First-principles data

| Compound | Space group | System | Functional | Remark | Result |
|---|---|---|---|---|---|
| CoPt3 | I4/mmm, tetragonal | - | MACE-MPA-0 (machine-learned potential) | without LO-TO splitting | maximum zone-center phonon frequency (no LO-TO splitting) 181 cm^-1 |
| In5Al2N2P5 | Imm2, orthorhombic | neutral Al vacancy defect (next to 4 P), 28-atom supercell, elemental reference states | PBEsol | - | formation energy 4.11 eV |
| Sr3CoC3PN2 | Pm, monoclinic | - | HSE06 | doubtful: the cell and its end members may not have kept one structure | mixing energy relative to Sr3CoC3N3 and Sr3CoC3P3 in the P63/m structure 11.01 meV atom⁻¹ |
| Ba2Mg17 | R-3m, rhombohedral | Ca-for-Ba substitution, site fraction 1/4 | HSE06 | - | DOS within ~0.4 eV of E_F 0.447 states/eV per atom |